Simulation summary

At the GGA-PBEsol level, the tin zinc oxide Sn2ZnO3 (C2/m, #12) shows a V/N of 16.0 Å^3/atom.

At the LAK level, Ta2GeSi3 (Amm2, #38) shows a V/N of 15.2 Å^3/atom.

At the GGA-PBEsol level, AuCuSb (Pmm2) (-1% biaxial strain in the (001) plane) shows a V/N of 18.2 Å^3/atom.

At the GFN1-xTB (tight binding) level, Co2Ni3Si10 (I4/mmm) shows a V/N of 14.3 Å^3/atom.